formula & space group & case & functional & remark & result \\
\hline
AlN & - & boron–nitrogen complex (B$_{Al}$–N$_{i}$), charge +2, spin 1/2, about Cs symmetry, nucleus: Al with 4 N at 1.85 to 1.90 Å, 2.6 Å from the atom with the most spin & PBEsol on HSE06 geometries & the isotropic part lacks core polarization & isotropic ²⁷Al hyperfine coupling a -3.22 MHz; axial ²⁷Al hyperfine coupling b (A∥ = a + 2b) 0.53 MHz \\
La_Mo in free-standing monolayer 2H-MoTe$_{2}$ & - & - & HSE06 hybrid DFT & may be a broken-symmetry spin state; such sites, shapes and spins missed their lab check & net spin moment (charge -2) 1 μB \\
amorphous InGaZnO_x (In/Ga/Zn molar ratio 1/1/4) & - & nearest metal to an H on metal at interstitial H (charge -1) & r2SCAN meta-GGA & such values missed their lab check; a learned potential made the glass; some sites include a lasting rearrangement of the glass; most sites probably have a lower form & size of the quadrupole coupling C_Q of ⁶⁷Zn (mean over 17 sites where that is Zn) 19.6 MHz; size of the quadrupole coupling C_Q of ⁶⁷Zn (lowest of 17 sites where that is Zn) 5.6 MHz; size of the quadrupole coupling C_Q of ⁶⁷Zn (highest of 17 sites where that is Zn) 36.1 MHz; scatter (1σ) of the size of the quadrupole coupling C_Q of ⁶⁷Zn (over 17 sites where that is Zn) 8.0 MHz; size of the quadrupole coupling C_Q of ⁶⁷Zn (mean over the 14 sites where it's bonded to 3 O and 1 H) 19.8 MHz; size of the quadrupole coupling C_Q of ⁶⁷Zn (mean over the 3 sites where it's bonded to 4 O and 1 H) 18.6 MHz \\
the reaction Ru(acac)2(CO)2* → Ru(acac)2(CO)* + CO* on Al-terminated RuAl(100) precovered with 11.2 H per nm² & - & 1.61 nm² cell, acac: acetylacetonate & rev-vdW-DF2 & - & Ru-C distance in the transition state (breaking bond) 2.66 Å; magnitude of the transition state's imaginary frequency (rigid slab) 129 cm-1; net Bader charge on the adsorbate in the transition state -3.31 e; zero-point correction to the forward barrier -0.05 eV \\
Al$_{7}$BN$_{8}$ & #8 & interstitial zinc, ordered alloy & r2SCAN meta-GGA & this charge state isn't settled & Bader charge of the Zn atom (defect charge -1) 0.72 e; Bader charge of the Zn atom (defect charge -2) 0.42 e \\
reduced-density amorphous InGaZnO$_{4}$ (ρ = 5.24 g cm⁻³) & - & O atom (of a hydroxyl; neighbours Ga at 1.88 Å (which has 4 O), In at 2.18 Å (6 O); H at 0.969 Å; 0.97 Å from the defect) at interstitial H (charge +1; as a hydroxyl; nearest metals Ga at 2.4 Å, In at 2.6 Å, Zn at 2.7 Å, Ga at 2.9 Å and Zn at 3.4 Å) & HSE06 on r²SCAN geometries & such values missed their lab check; a learned potential made the glass & quadrupole coupling C_Q of ¹⁷O -6.61 MHz; field-gradient asymmetry η 0.87 \\
Si(100)-2×1 surface saturated with H–Si–Si–NH$_{2}$ dimers, all oriented the same way within a row & - & C atom (in CH2O2; bonded to H and 2 O, and to Si of the surface) of reacted HCOOH (inserted into a surface Si-Si bond), adsorbed at an areal density of 0.85/nm² & PBEsol ΔSCF on r²SCAN+rVV10 geometries & other products may be lower & core-level C 1s binding energy (from the vacuum level of the adsorbate-free surface, calibrated to one measured line) 291.28 eV \\
Zn-Ge codoped zincblende GaN with 8.33% and 8.33% of the cations replaced, respectively & - & fully relaxed Ga$_{40}$Zn$_{4}$Ge$_{4}$N$_{48}$ supercell, one special quasi-random structure & r²SCAN+rVV10 & not checked against measurements & lattice constant a 4.491 Å \\